Formula	Symmetry	System	Functional	Remark	Result
Na6MnTe4 (sodium manganese telluride)	No. 186	-	r²SCAN+rVV10	-	r.m.s. amplitude of thermal vibration of Na along the c-axis at T = 298 K 0.201 Å; rms displacement of Na perpendicular to c at 298 K 0.181 Å; r.m.s. amplitude of thermal vibration of Mn along the c-axis at T = 298 K 0.148 Å; rms displacement of Mn perpendicular to c at 298 K 0.132 Å; r.m.s. amplitude of thermal vibration of Te along the c-axis at T = 298 K 0.161 Å; rms displacement of Te perpendicular to c at 298 K 0.143 Å
Bi2TeS5	Cmcm	-	r²SCAN and r²SCAN+rVV10	has imaginary modes	ε_inf 14.8; refractive index 3.84; birefringence 2.551; sub-bandgap reflectance 0.345; electronic polarizability 47.7 Å³ per formula unit; maximum polar LO phonon wavenumber 378 cm^-1
κ-Al2O3	-	electron transport	HSE06+SOC	-	thermoelectric power (TEP) at room temperature with doping of 1e+18 per cubic centimetre -370 μV K⁻¹; thermoelectric power (TEP) at room temperature with doping of 1e+19 per cubic centimetre -182 μV K⁻¹; thermoelectric power (TEP) at room temperature with doping of 1e+20 per cubic centimetre -54 μV K⁻¹
Au3NbTe2Se2	No. 35	-	r²SCAN+SOC	The undoped crystal's own electrons and holes change the coefficient by 10 μV/K or more up to 10¹⁸ per cm³ at 900 K, and the second set's often at heavier doping and lower temperature too. Those values hang on the gap, and on giving electrons and holes the same relaxation time. r2SCAN usually makes a gap too narrow. HSE06 gives these bands a gap of 1.46 eV	electrical conductivity per relaxation time σ/τ of the undoped material at 600 K 0.00018 ×10¹⁸ per Ω m s; electrical conductivity per relaxation time σ/τ of the undoped material at 900 K 0.011 ×10¹⁸ per Ω m s